Crystal & Symmetry & Case & Method & Remark & Result \\
\hline
(CH₃)₂NNH₂* → CH₃N(CH₂)NH₂* + H* on Ir(111) with 2.5 Me-amd per nm² & - & 1.61 nm² cell, Me-amd: N,N'-dimethylacetamidinate & rev-vdW-DF2 & this method missed its lab check on clean surfaces' barriers; the clean surface's cell may differ in width & change in apparent activation energy relative to the clean surface, both measured from the gas phase 0.83 eV \\
non-crystalline Ga-Zn oxide of metal composition Ga:Zn = 1:5 & - & O atom (bonded to 1 Ga and 3 Zn; 3.63 Å from the defect) at an O vacancy (charge +2; the missing O was bonded to 2 Ga and 1 Zn; nearest metals Zn at 2.3 Å, Ga at 2.9 Å, Ga at 2.9 Å, Zn at 3.0 Å and Zn at 3.2 Å) & r2SCAN meta-GGA & such values missed their lab check; a learned potential made the glass; includes a lasting rearrangement of the glass & C_Q(¹⁷O) -2.60 MHz; EFG asymmetry parameter η 0.82 \\
zinc selenide ZnSe & - & substitutional Si impurity at the Zn site, 1×10²⁰ cm⁻³ of defects in the +2 charge state, neglecting phonon-carrier scattering & PBEsol (partly with r2SCAN force constants) + T-matrix and Boltzmann transport & the same calculation in r2SCAN missed its lab check on dopants that give free carriers; the defect's scattering is probably a little low & average defect scattering rate of 0.5 THz phonons from the force-constant difference alone 0.024 ns⁻¹; average defect scattering rate of 1 THz phonons from the force-constant difference alone 0.50 ns⁻¹; average defect scattering rate of 1.5 THz phonons from the force-constant difference alone 12 ns⁻¹; average defect scattering rate of 2 THz phonons from the force-constant difference alone 64 ns⁻¹; average defect scattering rate of 3 THz phonons from the force-constant difference alone 50 ns⁻¹ \\
MoP & P-6m2 & Ni migration by the interstitial mechanism & r2SCAN meta-GGA & not checked against measurements & diffusion barrier along [001] 2.09 eV; upper limit on the migration energy for diffusion in all three dimensions 3.44 eV; formation energy of the highest transition state for Ni migration, referenced to bulk Ni 4.19 eV \\
amorphous In-Ga-Zn oxide (In:Ga:Zn = 3:1:2) & - & O atom (bonded to 2 In and 1 Ga; 2.77 Å from the defect) at an O vacancy with one H 4.4 Å away (charge -1; as H on metal; the missing O was bonded to 3 In; the metals nearest to the vacant site are In at 1.5 Å, In at 2.2 Å, Ga at 2.5 Å, In at 2.7 Å and In at 3.5 Å) & r2SCAN meta-GGA & such values missed their lab check; a learned potential made the glass; it may ionize in a larger cell; metals trap two of the electrons, and in HSE06 such forms are almost never as stable as charge +1; includes a lasting rearrangement of the glass & C_Q(¹⁷O) 4.99 MHz; EFG asymmetry parameter η 0.28 \\
InGaZnO4 & P2/m & Li on Zn's site next to Li on Zn's site, Ga and Zn ordered in rows, charge -1, spin 1/2, about Cs symmetry, nucleus: Ga with 5 O at 1.88 to 2.12 Å, 1.89 Å from the atom with the most spin & DD-PBE0 on HSE06 geometries & - & ⁶⁹Ga quadrupole coupling constant -6.61 MHz; atomic spin population (Voronoi partitioning) -0.011 electrons \\
Ti(N(CH3)2)3Cp adsorbed on Si-terminated C54-TiSi2(111) precovered with 13.2 H per nm² & - & surface cell area 1.82 nm² & r2SCAN+rVV10//rev-vdW-DF2 & the same calculation in rev-vdW-DF2 missed its lab check on clean surfaces; the search may have missed a lower arrangement of the layer; may include a further rebuilding of the surface & formation energy E$_{f}$ with respect to Ti(N(CH$_{3}$)$_{2}$)3Cp(g) -0.74 eV \\
non-crystalline In-Zn oxide of metal composition In:Zn = 1:5 & - & Zn atom (bonded to 4 O; 2.82 Å from the defect) at an O vacancy with one H 2.3 Å away (charge -1; as H on metal; the missing O was bonded to 1 In and 4 Zn; the metals nearest to the vacant site are Zn at 1.5 Å, Zn at 1.7 Å, Zn at 2.0 Å, Zn at 2.4 Å and In at 2.4 Å) & HSE06 on r2SCAN geometries & such values missed their lab check; a learned potential made the glass; it may ionize in a larger cell; metals trap two of the electrons, and in HSE06 such forms are almost never as stable as charge +1 & ⁶⁷Zn quadrupole coupling constant (C_Q) -9.6 MHz \\
α-cristobalite SiO2(101) with 4.9 OCH3 per nm² & - & C atom (in CH3; bonded to 3 H, and to C of the surface) of reacted AlMe2Cl (split into CH3AlCl (on O) and C2H6 (with CH3 from the slab, with no bond to the surface)), coverage 0.61 per nm² & HSE06 ΔSCF on r2SCAN+rVV10 geometries & not checked against measurements; other products may be lower & C 1s core-electron binding energy shift (ΔCEBE) relative to C attached to 3 H and Al in an isolated (CH3)2AlCl molecule -0.94 eV \\
HfC & Fm-3m & interstitial Cd & optB86b-vdW on r2SCAN geometries & not checked against measurements; it pushes an atom of C off its site & solution energy of Cd relative to bulk Cd 9.14 eV \\
AlN (10$\bar{1}$0) bearing one OH on every topmost Al atom and one H on every topmost N atom & - & recoil ejection of Al(OH) from the surface, COM kick to Al(OH) along the outward normal, E$_{recoil}$ = 15.55 eV, 3 Al-N bonds to slab, group's Al at depth 2.16 Å from topmost atom, A$_{cell}$ = 0.93 nm², T = 0 K, one run & r2SCAN molecular dynamics & - & vertical displacement of Al(OH) at 79.76 fs 3.51 Å; vertical displacement of Al(OH) at 104.53 fs 4.01 Å \\
bixbyite Sc$_{2}$O$_{3}$ & - & complex formed by H in an interstitial position and a substitutional Zr impurity at the Sc site, most stable geometry for each charge state & HSE06 hybrid DFT & the pair may not be bound; not checked against measurements & ε(+2/0) − E$_{v}$ 3.46 eV; pressure coefficient of ε(+2/0) − E$_{V}$ -3 meV/GPa; pressure coefficient of E$_{C}$ − ε(+2/0) 12 meV/GPa \\
a-Ga$_{2}$O$_{3}$ & - & reaction Ga-O + HCl → Ga-Cl + H-O of one molecule with one Ga-O bond, at one 2.03 Å bond picked for a low transition state, with the attacked Ga bonded to 5 O, and the leaving O to 4 Ga at angles of 92°, 94° and 138° to the bond, in the product & r2SCAN+rVV10 & a learned potential made the glass; other bonds change too; the molecule splits at another bond first & net Bader charge of the gallium atom under attack 1.92 e; net Bader charge on the departing O -1.32 e; partial charge (Bader) on the molecule's Cl -0.63 e; Bader charge of the transferred hydrogen 0.62 e \\
Sn at the Σ3 (112)[1-10] symmetric tilt grain boundary (coherent twin) in bcc W & - & substituting for W, 8.13 solute atoms per nm² & LAK + Landauer transport & the same calculation in r2SCAN missed its lab check on pure metals' clean boundaries; may not be converged & solute contribution to the specific grain boundary resistance 1.23 fΩ m²; specific resistance (resistance × area) 2.34 fΩ m²; 1 − T̄ (T̄ = mean electron transmission probability) 63.1 %; areal Landauer conductance 0.2701 ×10¹⁵ S/m² \\
fluorinated monoclinic HfO$_{2}$($\bar{1}$11) surface (18.3 F/nm²) & - & N atom (bonded to 2 C and Si) of intact adsorbed SiH(NMe2)3, surface concentration Γ = 0.76 nm⁻² & r2SCAN ΔSCF on r2SCAN+rVV10 geometries & its lab check passed, but had no case like this; the surface is metastable, as it has a lower form; a bond of the surface opens & binding energy E$_{b}$ of the nitrogen 1s level with respect to the vacuum level of the surface without adsorbates (calibrated to one measured line) 406.69 eV \\
amorphous In-Ga oxide (In:Ga = 1:2) & - & Ga atom (neighbours O at 1.80, 1.81, 1.83 and 1.93 Å; nearest metal Ga at 2.82 Å; 2.68 Å from the defect) at an O vacancy (charge +2; the missing O was bonded to 2 Ga; nearest metals Ga at 1.9 Å, Ga at 2.7 Å, Ga at 2.8 Å, In at 2.8 Å and Ga at 3.1 Å) & r2SCAN ΔSCF & not checked against measurements; a learned potential made the glass; without the cell's charged background, about 0.2 eV higher per unit of positive charge & core-electron binding energy shift ΔCEBE of Ga 2p from the Ga mean in the defect-free film 0.05 eV \\
SiC & F-43m & N on Si's site at the Si core of the 30° Shockley partial, Burgers vector 1/6⟨112⟩, line along ⟨110⟩, glide plane (111), core structure: glide set, with its core atoms paired along the line, one defect per 12.3 Å of line & dielectric-dependent r2SCAN hybrid on r2SCAN geometries & the same calculation in r2SCAN missed its lab check in Si & binding energy to the dislocation in charge state +1 (positive = attractive) 3.00 eV \\
monoclinic ZrO$_{2}$ & P2$_{1}$/c & substitutional Ir impurity at the Zr site, charge -2, spin 1/2, about C1 symmetry, nucleus: Zr with 7 O at 2.03 to 2.29 Å, 3.81 Å from the atom with the most spin & PBEsol on HSE06 geometries & not checked against measurements; this charge is never the stable one & quadrupolar coupling constant of ⁹¹Zr -25.4 MHz \\
Ge & - & complex formed by Li in an interstitial position and a substitutional Ga atom, at the measured lattice, charge 0, C3v symmetry, atom: the defect's Li, with 1 Ga and 9 Ge as neighbours & r2SCAN meta-GGA & - & largest eigenvalue of the on-site force-constant matrix (all other atoms held fixed) 3.35 eV/Å²; self-force constant along the middle principal axis with the rest of the lattice frozen 3.09 eV/Å²; on-site force constant along the softest direction (all other atoms fixed) 3.01 eV/Å² \\
x = 1.75 composition of a-SiOₓ modeled by Si$_{40}$O$_{70}$ & - & reaction Si-O + HBr → Si-Br + H-O of one molecule with one Si-O bond, typical-bond average, N = 3 & rev-vdW-DF2 on r2SCAN+rVV10 geometries & the same calculation in r2SCAN+rVV10 missed its lab check on reaction energies; the glass is a bond-switching model; at some sites the attacked bond doesn't fully break & product-state energy with the free molecule plus empty glass as the zero of energy (negative = more stable) 1.24 eV \\
bare Ta(110) slab & - & Cl atom (bonded to 3 Ta of the surface) of the adsorbed product of the step HfCl4 → HfCl3* + Cl*, surface concentration Γ = 0.81 nm⁻² & PBEsol ΔSCF on r2SCAN+rVV10 geometries & not checked against measurements; the product may have lower forms & Cl 2p3/2 BE shift (after adding the work function of the surface without adsorbates, reference: Cl attached to Hf in HfCl$_{4}$ vapor) -1.49 eV \\
non-crystalline Ga-Zn oxide of metal composition Ga:Zn = 1:2 & - & O atom (bonded to 1 Ga and 3 Zn; 3.32 Å from the defect) at interstitial H (charge -1; as a hydroxyl; nearest metals Zn at 2.4 Å, Zn at 2.5 Å, Ga at 2.6 Å, Zn at 2.7 Å and Ga at 3.2 Å) & r2SCAN meta-GGA & such values missed their lab check; a learned potential made the glass; the structure isn't a minimum in HSE06; metals trap two of the electrons, and in HSE06 such forms are almost never as stable as charge +1; includes a lasting rearrangement of the glass & C_Q(¹⁷O) -2.78 MHz; EFG asymmetry parameter η 0.48 \\
amorphous In-Ga oxide (In:Ga = 3:1) & - & O atom (bonded to 4 In; 3.57 Å from the defect) at interstitial H (charge -1; as a hydroxyl; nearest metals In at 2.5 Å, In at 2.5 Å, In at 2.6 Å, In at 2.8 Å and In at 3.2 Å) & LAK on r2SCAN geometries & such values missed their lab check; a learned potential made the glass; metals trap two of the electrons, and in HSE06 such forms are almost never as stable as charge +1; includes a lasting rearrangement of the glass & C_Q(¹⁷O) -1.03 MHz \\
HfZrO4 & Pc & Si on Hf's site next to a vacancy of O, on the O site with 2 Hf + 2 Zr neighbours at a mean 2.19 Å, net spin 1 μB at charge +1 and 0 μB at charge 0, in a metastable form at charge 0 & r2SCAN meta-GGA & one charge is never the lowest (negative U); such energies were too low in their lab check & vertical emission energy for recombination of a conduction band electron with the defect in charge state +1 0.28 eV; vertical optical transition energy for electron ionization at q = 0 1.85 eV \\
shorted capacitor of wurtzite Al$_{0.67}$Sc$_{0.33}$N (0001) on Mo(110) and under Al(111) & - & 8 cation planes thick, ordered alloy with zigzag chains of the rarer cation, bcc Mo and fcc Al strained to fit the film, abrupt single-domain model & r2SCAN+rVV10 & not checked against measurements; an electrode reconstructed & shift in the average of the top and bottom electron barriers on switching the polarization from down to up -0.17 eV; areal energy difference ΔE/A (polarised up minus polarised down) 0.20 J m⁻²; top-electrode voltage needed to cancel the built-in energy bias between the two polarities, to first order -0.09 V \\
Os-Al compound OsAl & Pm$\bar{3}$m & vacancy-mediated migration of vanadium, V substituting for Os together with an Os vacancy as the initial state, whose lowest-energy solute-vacancy complex places V on an Al site & PBEsol on r2SCAN geometries & not checked against measurements; the host rearranges differently round the pair and the lone vacancy & E$_{b}$(solute–vacancy), with E$_{b}$ > 0 for attraction 0.61 eV \\
NbOI$_{2}$-type ZrOF$_{2}$ monolayer & - & optimized after seeding polar displacements & HSE06 on r2SCAN+rVV10 geometries & not checked against measurements; it has no polar well; another form is lower than the polar one & vacuum-aligned VBM at Γ (upper-side vacuum) -8.038 eV; E$_{CBM}$(Γ) − E$_{vac}$ (top side) -2.920 eV \\
solid Fe(C9H15O2)3 (C9H15O2 has SMILES CCCCC(C(C)=O)=C(C)[O-]) & - & P$\bar{1}$ molecular solid, 2 f.u. in each primitive cell, hypothetical packing borrowed from the analogous cobalt compound & rev-vdW-DF2 & this method missed its lab check on differences between like compounds; this functional's sublimation energies depend on the pseudopotentials & magnitude of the static lattice energy (vibrations neglected) 195.1 kJ/mol; molar enthalpy of sublimation at T = 298 K, taken as the electronic sublimation energy minus 2RT 190.1 kJ/mol; crystal dissociation energy into unrelaxed monomers 221.4 kJ/mol; conformational energy change from the in-crystal to the relaxed gas-phase geometry -26.3 kJ/mol \\
non-crystalline In-Ga oxide of metal composition In:Ga = 1:1 & - & O atom (neighbours Ga at 1.84 Å (which has 4 O), Ga at 1.86 Å (4 O), In at 2.16 Å (5 O); 3.61 Å from the defect) at an O vacancy (charge +2; the missing O was bonded to 1 In and 2 Ga; nearest metals Ga at 1.8 Å, In at 1.9 Å, Ga at 2.9 Å, Ga at 3.2 Å and In at 3.7 Å) & r2SCAN ΔSCF & not checked against measurements; a learned potential made the glass; without the cell's charged background, about 0.2 eV higher per unit of positive charge & core-electron binding energy shift ΔCEBE of O 1s from the O mean in the defect-free film 0.57 eV \\
CH$_{2}$CH$_{2}$OH on Ru(0001) with 11.8 preadsorbed F atoms per nm² & - & surface cell area 1.02 nm² & RPBE//rev-vdW-DF2 & the same calculation in rev-vdW-DF2 missed its lab check on clean surfaces & reaction energy to form it from the gases CH$_{4}$, H$_{2}$O and H$_{2}$ 3.52 eV; change in E$_{ads}$ with respect to the pristine surface (positive = less strongly bound) 1.01 eV \\
h-BN & P63/mmc & O on N's site next to O on N's site, at the measured lattice, charge +1, spin 1/2, about Cs symmetry, nucleus: N with 3 B at 1.44 Å, 3.11 Å from the atom with the most spin & DD-PBE0 on HSE06 geometries & - & a$_{iso}$(¹⁴N) 9.44 MHz; axial part b of the ¹⁴N hyperfine interaction (A∥ = a$_{iso}$ + 2b) 1.95 MHz; ¹⁴N nuclear quadrupole coupling constant -0.17 MHz; atomic spin population (Voronoi partitioning) 0.046 electrons \\
adsorbate-free Ag(111) surface & - & ordered monolayer of the alcohol C8H18O (R-OH → RO* + ½ H2, R = octyl) & optB88-vdW on rev-vdW-DF2 geometries & not checked against measurements; a small difference, which magnifies errors & energy change per molecule added on taking the packing density from 3.97 to 4.63 per nm² (negative if energy is released) -1.0 eV; energy change per molecule added on taking the packing density from 4.63 to 5.56 per nm² (negative if energy is released) -0.5 eV \\